Formula & Space group & Theory & Effective LO phonon energy ħω_LO [meV] \\
\hline
InO$_{3}$Sc & R$\bar{3}$, No. 148 & r²SCAN & 78 \\
cubic spinel zinc germanate & - & r²SCAN & 70 \\
Ga$_{5}$P$_{3}$STe$_{2}$ & Pmm2, No. 25 & r²SCAN & 32 \\
BLiO$_{4}$Si & I$\bar{4}$, No. 82 & r²SCAN & 108 \\
Bi$_{2}$Se$_{2}$Te & R3m, No. 160 & r²SCAN+rVV10 and r²SCAN & 17 \\
bismuth dioxide & C2/c, No. 15 & r²SCAN & 50 \\
AgBiSe$_{3}$Sr & P2$_{1}$/m, No. 11 & r²SCAN+rVV10 and r²SCAN & 20 \\
zinc blende cadmium selenide & F$\bar{4}$3m, No. 216 & r²SCAN+rVV10 and r²SCAN & 26 \\
Ba$_{4}$Ir$_{3}$O$_{12}$Ta & R$\bar{3}$m, No. 166 & r²SCAN & 48 \\
scandium(III) telluride & P2$_{1}$/m, No. 11 & r²SCAN+rVV10 and r²SCAN & 29 \\
BaS$_{3}$Sr$_{2}$ & P$\bar{3}$m1, No. 164 & r²SCAN+rVV10 and r²SCAN & 35 \\
CuLaMgP$_{2}$ & P3m1, No. 156 & r²SCAN & 34 \\